First-principles data

[PBE] Na2HF [P4/mmm]: volume = 13.6 Å^3/atom